Computed values

formula	case	method	remark	initial-state O 1s binding-energy shift (relative to its element's mean in the defect-free film) [eV]	initial-state O 1s binding-energy shift (relative to the same atom without the defect) [eV]
amorphous InGaZnO4	O atom (bonded to 2 In and 2 Ga; 3.31 Å from the defect) at an O vacancy (charge 0; the missing O was bonded to 2 In, 1 Ga and 1 Zn; nearest metals In at 2.1 Å, Zn at 2.2 Å, In at 2.3 Å, Ga at 2.4 Å and Zn at 3.3 Å)	r²SCAN	not checked against measurements; a learned potential made the glass; with the core hole its sign may differ	0.67	0.10
amorphous In-Zn-O with In:Zn = 1:3	O atom (bonded to 2 In and 2 Zn; 3.21 Å from the defect) at an O vacancy holding one H (charge +1; as H on metal; the missing O was bonded to 4 Zn; nearest metals Zn at 1.7 Å, Zn at 2.0 Å, Zn at 2.4 Å, Zn at 2.6 Å and Zn at 3.4 Å)	r²SCAN	not checked against measurements; a learned potential made the glass; includes a lasting rearrangement of the glass; without the cell's charged background, about 0.2 eV higher per unit of positive charge; with the core hole its sign may differ	0.11	0.11